First-principles data

LaSc₁₁Al₁₂N₂₄ (lanthanum scandium aluminum nitride) (space group Pm), (010)-oriented surface
functional: r2SCAN meta-GGA
surface energy σ: 1.5 J m-2

SrSm₂Se₄ (strontium samarium selenide) (space group I4̄2d), (100)-oriented surface
functional: r2SCAN+rVV10
remark: may be polar
surface energy σ: 1.0 J m-2

(001)-oriented YLa₄Si₂B₈ surface (space group P4/mbm)
functional: r2SCAN meta-GGA
surface energy σ: 1.2 J m-2

Co-Al compound Co₄Al (space group I4/m), (231)-oriented surface
functional: r2SCAN meta-GGA
surface energy σ: 2.3 J m-2

Ce-Ni-Rh compound Ce₂NiRh₃ (space group R3̄m), (101̄4)-oriented surface
functional: r2SCAN meta-GGA
surface energy σ: 1.5 J m-2

La₂Ni₅B₄ (lanthanum nickel boride) (space group C2/m), (001)-oriented surface, without spin polarization
functional: r2SCAN meta-GGA
surface energy σ: 1.3 J m-2

ZrHg (space group P4/mmm), (100) surface
functional: r2SCAN meta-GGA
surface energy σ: 1.6 J m-2

(211)-oriented Fe₅SiB₂ surface (space group I4/mcm)
functional: r2SCAN meta-GGA
surface energy σ: 2.5 J m-2

Hf₄NbN₅ (hafnium niobium nitride) (space group I4/m), (310)-oriented surface
functional: DFT (PBEsol)
surface energy σ: 1.6 J m-2

(001)-oriented SnMgAsP surface (space group I2₁2₁2₁)
functional: r2SCAN meta-GGA
surface energy σ: 0.8 J m-2

Hf₄N₃ (hafnium nitride) (space group C2/m), (101)-oriented surface
functional: r2SCAN meta-GGA
surface energy σ: 1.7 J m-2

BaCaTi2O6 (space group Amm2), (011) surface
functional: r2SCAN meta-GGA
surface energy σ: 1.1 J m-2

Ti-Ru-Ga compound TiRuGa (space group I4mm), (110)-oriented surface
functional: r2SCAN meta-GGA
surface energy σ: 1.2 J m-2

InSbSi2Te6 (space group P312), (0001) surface
functional: r2SCAN+rVV10
surface energy σ: 0.1 J m-2

Lu₂WO₆ (lutetium tungsten oxide) (space group P2/c), (102)-oriented surface
functional: r2SCAN meta-GGA
surface energy σ: 1.2 J m-2

Rh₂Ge (rhodium germanide) (space group Pnma), (013)-oriented surface
functional: r2SCAN meta-GGA
surface energy σ: 1.8 J m-2

(111)-oriented BaGeMoO₆ surface (space group Fddd)
functional: r2SCAN meta-GGA
surface energy σ: 0.6 J m-2

Np-Ru-Ga compound NpRuGa₂ (space group P2₁/m), (001)-oriented surface
functional: r2SCAN meta-GGA
surface energy σ: 1.2 J m-2

HfZrC (hafnium zirconium carbide) (space group Imma), (011)-oriented surface
functional: r2SCAN meta-GGA
surface energy σ: 2.4 J m-2

Tm2Cu2Hg (space group P4/mbm), (211) surface
functional: r2SCAN meta-GGA
surface energy σ: 1.3 J m-2

Cu₁₉Ge (copper germanide) (space group P4/mmm), (115)-oriented surface
functional: r2SCAN meta-GGA
surface energy σ: 1.4 J m-2

(001)-oriented In₂SbSe surface (space group P4/mmm)
functional: r2SCAN+rVV10
surface energy σ: 0.5 J m-2

(0001)-oriented D019 Ir₃W surface (space group P6₃/mmc)
functional: DFT (PBEsol)
surface energy σ: 3.0 J m-2

Ca-Cu-Ag compound Ca₃CuAg (space group P2₁/m), (100)-oriented surface
functional: r2SCAN meta-GGA
surface energy σ: 0.6 J m-2

Nd₂CdSb₄ (neodymium cadmium antimonide) (space group P4̄m2), (113)-oriented surface
functional: r2SCAN+rVV10
surface energy σ: 0.9 J m-2

CaSc₂O₄ (calcium scandium oxide) (space group Pnma), (302)-oriented surface
functional: r2SCAN+rVV10
surface energy σ: 1.6 J m-2

(201)-oriented Sc₂TeO₆ surface (space group P4₂/mnm)
functional: r2SCAN meta-GGA
surface energy σ: 1.5 J m-2

Y₈Sc₁₈AlN₂₇ (yttrium scandium aluminum nitride) (space group P3m1), (101̄1)-oriented surface
functional: r2SCAN meta-GGA
surface energy σ: 1.6 J m-2

ZrPd₂P₂ (zirconium palladium phosphide) (space group P3̄m1), (0001)-oriented surface
functional: r2SCAN meta-GGA
surface energy σ: 0.8 J m-2

BaBi2Ta2O9 (space group I4/mmm), (105) surface
functional: r2SCAN meta-GGA
remark: may be polar
surface energy σ: 1.3 J m-2

SmPd₃S₄ (samarium palladium sulfide) (space group Pm3̄n), (221)-oriented surface
functional: r2SCAN meta-GGA
surface energy σ: 0.9 J m-2

In₂V₂O₇ (indium vanadium oxide) (space group C2/m), (100)-oriented surface
functional: r2SCAN+U+rVV10
surface energy σ: 1.2 J m-2